Simulation summary

We ran PBEsol on Ru diffusion along the Σ3 (112)[1-10] symmetric tilt grain boundary in fcc Rh (remark: the same calculation in r2SCAN missed its lab check; not relaxed in its magnetic state) and found that its segregation energy from the energetically most favorable site in bulk rhodium (negative if exothermic) is -0.02 eV. When Zr diffusion along the coincidence interface of Rh(111) with Ti-terminated TiN(111) (matched at 16:13 surface cells, rotated by 13.9°, TiN strained by -0.4% and -0.4%) is calculated with RPBE (remark: the same calculation in r2SCAN missed its lab check; an idealized interface; metastable, as the host can rebuild around the defect), the segregation energy from the energetically most favorable site in bulk rhodium (negative if exothermic) is 0.00 eV. When Si diffusion along the coincidence interface of Rh(111) with Ta-terminated WC-type TaN(0001) (matched at 16:13 surface cells, rotated by 13.9°, TaN strained by 1.5% and 1.5%) is calculated with PBEsol (remark: the same calculation in r2SCAN missed its lab check; an idealized interface; may depend on the cell's width; metastable, as the host can rebuild around the defect), the segregation energy from the energetically most favorable site in bulk rhodium (negative if exothermic) is -0.03 eV. We ran r2SCAN on Pt interface diffusion at the Rh(111) ∥ α-Al2O3(0001) CSL interface (Al-terminated) (3:1 heterointerface supercell, azimuthal angle 30°, misfit strain of -2.2% and -2.2% accommodated in Al2O3) (remark: this method missed its lab check; an idealized interface; the cell's two interfaces act on each other across the thin layer) and found that its segregation energy from the energetically most favorable site in bulk rhodium (negative if exothermic) is 0.02 eV. We ran PBEsol on Ru diffusion along the coincidence interface of Rh(111) with O-terminated α-quartz SiO2(0001) (13:4 heterointerface supercell, azimuthal angle 13.9°, misfit strain of -1.5% and -1.5% accommodated in SiO2) (remark: the same calculation in r2SCAN missed its lab check; an idealized interface; not relaxed in its magnetic state) and found that its segregation energy from the energetically most favorable site in bulk rhodium (negative if exothermic) is -0.43 eV.